DFT results

Task: estimate the r²SCAN with HSE06 band edges result for the Ba_In defect in InAl₃As₄ in #215 (ordered alloy, under the most favorable growth conditions for the defect, Δμ_Ba = -2.64 eV and Δμ_In = -0.63 eV relative to the elemental phases) (remark: not checked against measurements).
Answer: formation energy at the VBM for charge state +2 3.00 eV, formation energy at the VBM for charge state +1 2.96 eV, formation energy at the VBM for charge state -1 4.37 eV and formation energy ΔE_f with the Fermi level at the center of the bandgap 3.30 eV

Q: What does r²SCAN with HSE06 band edges give for the Sn_P defect in InAl₃P₄ in #215 (ordered alloy, under the most favorable growth conditions for the defect, Δμ_Sn = 0 eV and Δμ_P = -0.76 eV relative to the elemental phases) (remark: not checked against measurements)?
A: The formation energy at the VBM for charge state +2 is 1.55 eV, the formation energy at the VBM for charge state +1 is 1.78 eV, the formation energy at the VBM for charge state 0 is 2.34 eV, the formation energy at the VBM for charge state -1 is 3.48 eV and the formation energy ΔE_f with the Fermi level at the center of the bandgap is 2.28 eV.

Task: estimate the r²SCAN+rVV10 with HSE06 band edges result for the Ruᵢ defect in stibnite antimony trisulfide in #62 (best-case growth conditions for incorporation, μ_Ru = -1.16 eV with the elemental standard state as zero) (remark: a lower state may be missing; not checked against measurements).
Answer: formation energy at the VBM for charge state +5 -0.70 eV, formation energy at the VBM for charge state +4 -0.66 eV, formation energy at the VBM for charge state +3 -0.47 eV, formation energy at the VBM for charge state +2 0.05 eV, formation energy at the VBM for charge state +1 1.63 eV and formation energy at the VBM for charge state 0 2.60 eV

Q: What does r²SCAN with HSE06 band edges + a polaron self-interaction correction give for the N_Se defect in MgZn₃Se₄ in #215 (ordered alloy, under the most favorable growth conditions for the defect, Δμ_N = -1.03 eV and Δμ_Se = -1.7 eV relative to the elemental phases) (remark: not checked against measurements)?
A: The formation energy at the VBM for charge state 0 is 2.88 eV.

Q: What does r²SCAN with HSE06 band edges give for Cr on Zr's site in PbZrO3 in Pbam (in the growth that favours it most, with chemical potentials relative to the elements of -3.9 eV for Cr and -8.27 eV for Zr) (remark: not checked against measurements)?
A: The formation energy at the VBM for charge state -4 is 13.34 eV and the formation energy ΔE_f with the Fermi level at the center of the bandgap is 0.20 eV.